Formula  Symmetry  System  Theory  Remark  Result
non-crystalline Ga2O3  -  metal with a share of the trapped electrons at an O vacancy holding one H (charge -1; with two electrons trapped on metals)  HSE06 ΔSCF on r2SCAN geometries  not checked against measurements; a learned potential made the glass; without the cell's charged background, about 0.2 eV higher per unit of positive charge; some sites aren't minima in HSE06; some sites include a lasting rearrangement of the glass  Ga 2p ⟨ΔE_b⟩ over 52 Ga sites (zero at the mean Ga binding energy of the film without defects) -0.53 eV; lowest Ga 2p binding energy shift among 52 Ga sites with respect to the Ga average in the defect-free film -1.44 eV; Ga 2p BE shift vs. the defect-free film's Ga mean (highest of 52 sites occupied by Ga) -0.02 eV; average Ga 2p BE shift for the 3 sites with 2 O and 1 H nearest neighbors (vs. the Ga mean in the defect-free film) -0.28 eV; Ga 2p BE shift vs. the defect-free film's Ga mean (average of the 37 sites with 3 O as bonded neighbors) -0.51 eV; average Ga 2p BE shift for the 4 sites with 3 O and 1 H nearest neighbors (vs. the Ga mean in the defect-free film) -0.68 eV
zinc blende GaP  F-43m, no. 216  N_P-Te_P complex, charge +1, atom: Ga with 1 N at 2.01 Å, 2 P at 2.38 Å and 1 Te at 2.67 Å, 2.0 Å from the defect  r2SCAN ΔSCF  such values missed their lab check, which had only other elements; one k-point can split like atoms by about 0.3 eV  E_B(Ga 2p) − E_B(Ga 2p, perfect crystal) 0.76 eV; initial-state component of the gallium 2p XPS chemical shift, referenced to the defect-free host 0.65 eV; final-state term of the Ga 2p CLS (referenced to the defect-free bulk) 0.11 eV